* Ru2CoNi [P4/mmm], on the lattice of Fe2CoNi: DFT-LDA N(E) within ~0.2 eV of EF 1.514 states/eV per atom, near-EF spin polarization -31.14 %, largest on-site spin moment 0.626 μ_B
* nickeline (nickel monoarsenide), pressurized to 15 GPa: MS2 N(E) within ~0.2 eV of EF 0.378 states/eV per atom, mean carrier speed at the Fermi energy 6.908 10⁵ m/s
* N1 Si1 Ti1 [I41md], ε_biax = -0.8% in the (001) plane: DFT (PBE) N(E) within ~0.2 eV of EF 0.718 states/eV per atom, near-EF spin polarization 12.74 %, largest on-site spin moment 0.264 μ_B, energy difference ΔE with respect to the unstrained lattice 1.232 meV/atom, mean in-plane normal stress in the tension-positive convention -1.544 GPa
* C4 Ge1 Sn1 Ta4 [P3m1]: rev-vdW-DF2 N(E) within ~0.2 eV of EF 0.298 states/eV per atom
* C3 Ge1 Sn4 [P3m1]: rev-vdW-DF2 N(E) within ~0.2 eV of EF 0.237 states/eV per atom
* In2BiF [P4/nmm], -1.6% biaxial strain in the (001) plane: PBE+D3(BJ) N(E) within ~0.2 eV of EF 0.254 states/eV per atom, energy difference ΔE with respect to the unstrained lattice 3.344 meV/atom, mean in-plane normal stress in the tension-positive convention -1.162 GPa
* Co1 Ni1 Si4 [P4/mmm], ε_biax = +3% in the (001) plane: DFT (PBE) N(E) within ~0.2 eV of EF 0.179 states/eV per atom
* ZrTa2NbN4 [Cmmm], at 1.5 GPa: DFT (PBE) N(E) within ~0.2 eV of EF 0.387 states/eV per atom